Calculated properties

Y2CF2(11-20) surface (No. 164), 5.4 Å thin film; DFT (PBEsol); ionization potential (IP) 2.95 eV